InAl₃Te₄ (P6₃mc) / DD-r2SCANH with spin-orbit coupling / smallest vertical gap relative to the band gap Eg, both from DD-r2SCANH: 0.58 eV
chalcopyrite CuGaS₂, temperature: 300, mass of: S, mass: 127.6 / Boltzmann equation in the hybrid HSE06, with S's mass set to 127.6 / average κL at 300 K (HSE06 BTE, one element's mass modified): 9.64 W/m-K / lattice thermal conductivity along the most conductive direction at 300 K from the Boltzmann transport equation (HSE06, atomic mass of one element changed): 10.43 W/m-K / smallest principal value of the HSE06 BTE lattice thermal conductivity tensor at 300 K with the mass of one element artificially altered: 9.24 W/m-K / ratio of maximum to minimum directional lattice thermal conductivity at 300 K from the Boltzmann transport equation with HSE06 and a modified atomic mass for one element: 1.13 / isotopically pure κ_lat at 300 K (orientational average, phonon BTE, HSE06, mass substitution on one element): 9.73 W/m-K / average phonon linewidth-to-frequency ratio at 300 K from the HSE06 Boltzmann transport equation with the mass of one element altered: 1.61 %
BaAl2O(BO3)2 (R32), gap: HSE06, wavelength: 420, thickness: 500 / r2SCAN with independent particles and HSE06's gap, at long wavelengths / long-wavelength refractive index (IPA): 1.539 / long-wavelength birefringence in the independent-particle approximation: 0.039
NiTcSb₂O₆ (C2/c) / r2SCAN+U / crystal density: 6.49 g/cc / decomposition energy ΔEd (compound minus competing phases): 126 meV atom⁻¹
NdFeGe₂ (P2₁/m) / DFT (LDA) / incompressibility: 123 GPa
InSbSe (Pnma), temperature: 600, bands: hse06, carriers: holes, doping: 19 / strained cells' levels (r2SCAN, without spin-orbit coupling) / hole deformation potential: 1.4 eV
Ta₄NiGa (I422) / DFT (r2SCAN) / magnetic moment per atom: 0.00 Bohr magnetons per atom
CdCo2O4 (Fd-3m), element: Co / r2SCAN+U+V (U and V by linear response) / largest magnetic moment on any atom calculated with r2SCAN+U+V: 0.00 Bohr magnetons
Sc₃Sn₇ (Cmmm) / DFT (r2SCAN) / hyperbolic bandwidth: 0.00 eV / C* value in CIELAB colour space: 1 / lightness in CIE L*a*b* colour space: 84 / colour coordinate a*: 0.00 / CIE 1976 colour parameter b*: 1 / smallest principal plasma frequency ħω_p: 3.01 eV
MgAl₅O₈ (F-43m) / r2SCAN, for the best-conducting or the mean polarisation / threshold energy for interband transitions to give ε″ = 1 (most conductive or averaged polarisation): 0.79 eV / Epl of the lowest plasmon mode (best-conducting or average polarization): 1.83 eV
D03 Ta3W (Fm-3m) / r2SCAN, for the best-conducting or the mean polarisation (remark: above a zero of ε1 at 1.97 eV that is too damped to count) / Epl of the lowest plasmon mode (best-conducting or average polarization): 23.31 eV
Na₅VO₅ (Pbcm) / r2SCAN, harmonic / lowest Γ-point optical phonon frequency (r2SCAN, negative if imaginary): 47 cm⁻¹ / highest q = 0 phonon frequency from the analytic part of the r2SCAN dynamical matrix: 897 cm⁻¹ / minimum r2SCAN phonon frequency at cell-doubling zone-boundary points (negative if imaginary): 28 cm⁻¹ / frequency of the most unstable phonon mode from r2SCAN (negative, or 0 if all modes are stable): 0 cm⁻¹ / highest phonon frequency calculated with r2SCAN: 898 cm⁻¹ / avg. phonon freq. (DFT, r2SCAN): 306 cm⁻¹